{"compound": "alpha-P₃N₅", "space_group": "C2/c, no. 15", "system": "at 300 kelvin", "method": "DFT (r2SCAN)", "κL along a in a single 100 nm grain [W/(m K)]": 9.5, "lattice thermal conductivity κL of an individual 100 nm crystallite along the b axis [W/(m K)]": 5.9, "c-axis lattice thermal conductivity of a single 100 nm grain [W/(m K)]": 8.2}